Calculated properties

Calculations on Sc6Sn2SiTe3 in C2/m (0.5 GPa) with HSEsol+SOC yield a calculated band gap Eg of 0.0 eV.
Calculations on fluorite-type SrCl2 in Fm-3m with GW (G0W0@r²SCAN) yield a calculated band gap Eg of 7.9 eV. In the lab, it shows a band gap of 7.5 eV.
With r²SCAN+D3(BJ), we obtain for ZnAl2SnO6 in P-3m1 an E_f of -2.4 eV/atom.
Calculations on Ga3Al2P2Sb3 in R3m with PET-OMat-S (machine-learned potential) yield a softest optical mode frequency at q = 0 (negative if unstable) of 34.41 cm^-1.
With r²SCAN, we obtain for Cs4AuBr2Cl in P2/m (remark: doubtful) an electron effective mass of 0.62 m_0.
With GGA-PBEsol, we obtain for Cu3PSSe3 in Cm (remark: without LO-TO splitting) a highest optical phonon frequency at Γ of 400 cm^-1.
Calculations on CaSnWO6 in P312 with MACE-MPA-0 (machine-learned potential) (remark: without LO-TO splitting) yield a highest optical phonon frequency at Γ of 745 cm^-1.
With r²SCAN, we obtain for SrPb2SiCl2 in C2/m a calculated density of 5.178 g/cc, a ⟨dNN⟩ of 2.845 Å, an average nearest-neighbor distance around Sr (CN = 6) of 3.023 Å and an average nearest-neighbor distance around Pb (CN = 6) of 3.256 Å.
Calculations on BiAlF6 in R-3 (8 GPa) with HSE yield a calculated band gap Eg of 7.0 eV.
Calculations on HP-Bi2O3 in P31c (+1.6% biaxial strain in the (10-10) plane, other dimensions held) with HSE yield a calculated band gap Eg of 2.8 eV. In the lab, Bi2O3 (phase not stated) shows a band gap of 2.8 eV (n-type).
Calculations on PtNiS4 in C2/m with r²SCAN+D3(BJ) yield an a of 11.50 Å, a length of lattice vector b of 3.468 Å, a unit-cell parameter c of 5.966 Å, a calculated density of 6.210 g/cc, a ⟨dNN⟩ of 2.288 Å and a lattice parameter β (conventional cell) of 120.8 deg.
With r²SCAN+D3(BJ)-ATM, we obtain for InAl6P7 in Imm2 (remark: doubtful) an electron effective mass of 0.34 m_0.
With GGA-PBEsol, we obtain for TaNbTi in Imma (constrained to the TaNbMn lattice) (remark: without LO-TO splitting) a highest optical phonon frequency at Γ of 428 cm^-1.
With HISS, we obtain for Pb3ZrTi2O9 in P4mm an electron effective mass of 0.88 m_0.
With r²SCAN, we obtain for MgTiO3 in Cmc21 (remark: doubtful: two programs disagree under PBEsol) a softest optical mode frequency at q = 0 (negative if unstable) of 67.31 cm^-1.
With r²SCAN, we obtain for Ag3PS2Te2 in C2 a softest optical mode frequency at q = 0 (negative if unstable) of 31.57 cm^-1.
Calculations on SnGe5N8 in F-43m (-0.8% biaxial strain in the (001) plane) with r²SCAN yield a softest optical mode frequency at q = 0 (negative if unstable) of 152.9 cm^-1, a lattice thermal conductivity (κxx + κyy + κzz)/3 at room temperature of 33.63 W/(m K), an in-plane (⊥ c) lattice thermal conductivity at room temperature of 32.98 W/(m K), a c-axis κ_lat at room temperature of 34.92 W/(m K) and an average lattice thermal conductivity of the isotopically pure crystal at room temperature of 35.40 W/(m K).
With PBEsol+D3(BJ), we obtain for Mg5SSe4 in Immm (+1.2% uniaxial strain along [010]) a calculated smallest valence-to-conduction band gap at the same k-point of 1.817 eV.
Calculations on BeHg3S2Se2 in Fmm2 (biaxially strained by -1% in the (001) plane) with r²SCANh yield an atomic volume of 24 Å3/atom.
Calculations on In7N2P4As in R3m (uniaxially strained by -2.25% along [11-20]) with HISS yield a total energy per atom referenced to zero strain of 3.414 meV/atom and a σ_uniaxial (tensile > 0) of -2.204 GPa.
With r²SCAN, we obtain for MgScCu4 in F-43m (uniaxially strained by -1% along [111]) an electronic DOS in a window of about ±0.2 eV centered on the Fermi energy of 0.488 states/eV per atom, a total energy per atom referenced to zero strain of 0.854 meV/atom and a σ_uniaxial (tensile > 0) of -1.881 GPa.
Calculations on Sn3Pb3S2Se4 in C2 (biaxially strained by -0.5% in the (010) plane) with r²SCAN yield an atomic volume of 28 Å3/atom.
Calculations on NaRa2O6Cl in Fm-3m with HSE yield an E_f of -1.1 eV/atom.
Calculations on SrAuZnGa in R3m with GGA-PBEsol yield a softest optical mode frequency at q = 0 (negative if unstable) of 50.29 cm^-1.